Calculated properties

r²SCAN+rVV10 gives a surface W atom (bonded to 10 W, and to O of the adsorbate; 0.1 Å above the adsorbate-free surface's top heavy atom; one of 3 alike) beside intact adsorbed acetic acid on W(110) (clean surface) (adsorbed at an areal density of 0.88/nm²) (remark: at best metastable, as a reacted form is lower) a min. W-W bond distance of 2.68 Å, a largest bonded W–W distance of 3.20 Å and a W–O(ads) bond length of 2.21 Å.